DFT results

Within HSEsol, LiErSe2 in R-3m (+2.4% biaxial strain in the (0001) plane, other dimensions held) is found to have a largest atomic spin magnetic moment of 3.000 μB.